{"formula": "Sc3Ni8Ga4", "sg": "Fm-3m", "xc": "r2SCAN meta-GGA", "reflectance (450 nm) [%]": 49, "reflectance (550 nm) [%]": 58, "reflectance (633 nm) [%]": 61, "reflectance (650 nm) [%]": 61}
{"formula": "Ni6Ga2H", "sg": "Fm-3m", "xc": "r2SCAN meta-GGA", "reflectance (450 nm) [%]": 59, "reflectance (550 nm) [%]": 71, "reflectance (633 nm) [%]": 70, "reflectance (650 nm) [%]": 71}
{"formula": "Y3CuGe3", "sg": "C2/m", "xc": "r2SCAN meta-GGA", "reflectance (450 nm) [%]": 45, "reflectance (550 nm) [%]": 47, "reflectance (633 nm) [%]": 47, "reflectance (650 nm) [%]": 47}
{"formula": "CaPt3Al5", "sg": "Cmcm", "xc": "r2SCAN meta-GGA", "reflectance (450 nm) [%]": 42, "reflectance (550 nm) [%]": 62, "reflectance (633 nm) [%]": 70, "reflectance (650 nm) [%]": 71}
{"formula": "LiBa2Ag4Al5", "sg": "Amm2", "xc": "r2SCAN meta-GGA", "reflectance (450 nm) [%]": 56, "reflectance (550 nm) [%]": 59, "reflectance (633 nm) [%]": 59, "reflectance (650 nm) [%]": 58}
{"formula": "Sc6GeSi2Se3", "sg": "C2/m", "xc": "r2SCAN meta-GGA", "reflectance (450 nm) [%]": 37, "reflectance (550 nm) [%]": 40, "reflectance (633 nm) [%]": 44, "reflectance (650 nm) [%]": 45}
{"formula": "Y6Cu5", "sg": "Immm", "xc": "r2SCAN meta-GGA", "reflectance (450 nm) [%]": 38, "reflectance (550 nm) [%]": 44, "reflectance (633 nm) [%]": 53, "reflectance (650 nm) [%]": 55}
{"formula": "TaPd2Zn", "sg": "P4/mmm", "xc": "r2SCAN meta-GGA", "reflectance (450 nm) [%]": 50, "reflectance (550 nm) [%]": 57, "reflectance (633 nm) [%]": 61, "reflectance (650 nm) [%]": 62}
{"formula": "V4Pt2CN", "sg": "P-3m1", "xc": "r2SCAN meta-GGA", "reflectance (450 nm) [%]": 58, "reflectance (550 nm) [%]": 66, "reflectance (633 nm) [%]": 67, "reflectance (650 nm) [%]": 65}
{"formula": "Sr2Au4Zn3Ga", "sg": "P-4m2", "xc": "r2SCAN meta-GGA", "reflectance (450 nm) [%]": 70, "reflectance (550 nm) [%]": 71, "reflectance (633 nm) [%]": 70, "reflectance (650 nm) [%]": 70}
{"formula": "ScTiIr", "sg": "P-62m", "xc": "r2SCAN meta-GGA", "reflectance (450 nm) [%]": 48, "reflectance (550 nm) [%]": 45, "reflectance (633 nm) [%]": 46, "reflectance (650 nm) [%]": 46}
{"formula": "CuAlOSe", "sg": "P4/nmm", "xc": "r2SCAN meta-GGA", "reflectance (450 nm) [%]": 42, "reflectance (550 nm) [%]": 37, "reflectance (633 nm) [%]": 37, "reflectance (650 nm) [%]": 36}
{"formula": "VRhB3", "sg": "Cmcm", "xc": "r2SCAN meta-GGA", "reflectance (450 nm) [%]": 54, "reflectance (550 nm) [%]": 52, "reflectance (633 nm) [%]": 54, "reflectance (650 nm) [%]": 54}
{"formula": "Pd5GeSi", "sg": "P4/mmm", "xc": "r2SCAN meta-GGA", "reflectance (450 nm) [%]": 60, "reflectance (550 nm) [%]": 60, "reflectance (633 nm) [%]": 66, "reflectance (650 nm) [%]": 67}
{"formula": "CaMo2B6", "sg": "Immm", "xc": "r2SCAN meta-GGA", "reflectance (450 nm) [%]": 42, "reflectance (550 nm) [%]": 46, "reflectance (633 nm) [%]": 50, "reflectance (650 nm) [%]": 50}
{"formula": "Ti2CrAg", "sg": "P4/mmm", "xc": "r2SCAN meta-GGA", "reflectance (450 nm) [%]": 52, "reflectance (550 nm) [%]": 54, "reflectance (633 nm) [%]": 57, "reflectance (650 nm) [%]": 57}
{"formula": "Sc3Mg2Pd3", "sg": "P63/mcm", "xc": "r2SCAN meta-GGA", "reflectance (450 nm) [%]": 45, "reflectance (550 nm) [%]": 59, "reflectance (633 nm) [%]": 64, "reflectance (650 nm) [%]": 65}
{"formula": "Y3PtAl3", "sg": "C2/m", "xc": "r2SCAN meta-GGA", "reflectance (450 nm) [%]": 45, "reflectance (550 nm) [%]": 51, "reflectance (633 nm) [%]": 50, "reflectance (650 nm) [%]": 51}
{"formula": "In7Sn", "sg": "Fm-3m", "xc": "r2SCAN meta-GGA", "reflectance (450 nm) [%]": 89, "reflectance (550 nm) [%]": 89, "reflectance (633 nm) [%]": 89, "reflectance (650 nm) [%]": 89}
{"formula": "LaNi4Al", "sg": "Cmmm", "xc": "r2SCAN meta-GGA", "reflectance (450 nm) [%]": 53, "reflectance (550 nm) [%]": 59, "reflectance (633 nm) [%]": 62, "reflectance (650 nm) [%]": 62}
{"formula": "LuCu6O8Br", "sg": "Fm-3m", "xc": "r2SCAN meta-GGA", "reflectance (450 nm) [%]": 28, "reflectance (550 nm) [%]": 26, "reflectance (633 nm) [%]": 30, "reflectance (650 nm) [%]": 30}
{"formula": "Ti2PtAl", "sg": "F-43m", "xc": "r2SCAN meta-GGA", "reflectance (450 nm) [%]": 59, "reflectance (550 nm) [%]": 55, "reflectance (633 nm) [%]": 52, "reflectance (650 nm) [%]": 51}
{"formula": "Cu4Ag3Au2", "sg": "C2/m", "xc": "r2SCAN meta-GGA", "reflectance (450 nm) [%]": 55, "reflectance (550 nm) [%]": 68, "reflectance (633 nm) [%]": 80, "reflectance (650 nm) [%]": 83}
{"formula": "YSc2Al", "sg": "P4/mmm", "xc": "r2SCAN meta-GGA", "reflectance (450 nm) [%]": 44, "reflectance (550 nm) [%]": 53, "reflectance (633 nm) [%]": 62, "reflectance (650 nm) [%]": 63}
{"formula": "YScPd2", "sg": "P4/mmm", "xc": "r2SCAN meta-GGA", "reflectance (450 nm) [%]": 30, "reflectance (550 nm) [%]": 45, "reflectance (633 nm) [%]": 61, "reflectance (650 nm) [%]": 63}
{"formula": "V4Cr3Ir", "sg": "P4/mmm", "xc": "r2SCAN meta-GGA", "reflectance (450 nm) [%]": 61, "reflectance (550 nm) [%]": 58, "reflectance (633 nm) [%]": 56, "reflectance (650 nm) [%]": 56}
{"formula": "1T-lithium vanadium disulfide", "xc": "r2SCAN meta-GGA", "reflectance (450 nm) [%]": 29, "reflectance (550 nm) [%]": 27, "reflectance (633 nm) [%]": 24, "reflectance (650 nm) [%]": 24}
{"formula": "YIrCu4", "sg": "F-43m", "xc": "r2SCAN meta-GGA", "reflectance (450 nm) [%]": 62, "reflectance (550 nm) [%]": 58, "reflectance (633 nm) [%]": 51, "reflectance (650 nm) [%]": 56}
{"formula": "WCrIr2", "sg": "I4/mmm", "xc": "r2SCAN meta-GGA", "reflectance (450 nm) [%]": 59, "reflectance (550 nm) [%]": 58, "reflectance (633 nm) [%]": 58, "reflectance (650 nm) [%]": 58}
{"formula": "SrNi5Ge2", "sg": "Immm", "xc": "r2SCAN meta-GGA", "reflectance (450 nm) [%]": 50, "reflectance (550 nm) [%]": 58, "reflectance (633 nm) [%]": 62, "reflectance (650 nm) [%]": 63}
{"formula": "Y2IrPd3In2", "sg": "P3m1", "xc": "r2SCAN meta-GGA", "reflectance (450 nm) [%]": 50, "reflectance (550 nm) [%]": 50, "reflectance (633 nm) [%]": 56, "reflectance (650 nm) [%]": 57}
{"formula": "CaY2Si2", "sg": "P4/mbm", "xc": "r2SCAN meta-GGA", "reflectance (450 nm) [%]": 45, "reflectance (550 nm) [%]": 45, "reflectance (633 nm) [%]": 47, "reflectance (650 nm) [%]": 47}